DFT results

| compound | case | theory | remark | defect-induced initial-state O 1s core-level shift for one atom 0.0 Å from the defect center [eV] | defect-induced initial-state Hf 4f core-level shift for one atom 1.9 Å from the defect center [eV] | defect-induced initial-state Hf 4f core-level shift for one atom 2.1 Å from the defect center [eV] | defect-induced initial-state O 1s binding-energy shift for one atom 2.6 Å from the defect center (lower-valued of 2 site types at that distance) [eV] | defect-induced initial-state O 1s binding-energy shift for one atom 2.6 Å from the defect center (higher-valued of 2 site types at that distance) [eV] | initial-state ΔBE(O 1s) due to the defect (avg. of 2 atoms, 2.7 Å from defect center) [eV] |
|---|---|---|---|---|---|---|---|---|---|
| monolayer WS<sub>2</sub> capped with amorphous HfO<sub>2</sub> | O dangling bond (backed by one Hf) (charge -1; 2.0 Å into the amorphous HfO2 from the interface; nearest its centre are O at 0.0 Å, Hf at 1.9 Å and Hf at 2.1 Å) in a stack | PBEsol on HSE06+D3(BJ) geometries | atoms' shifts narrowly missed their lab check; one small model of the interface | -0.71 | -0.38 | -0.15 | -0.72 | -0.41 | -0.22 |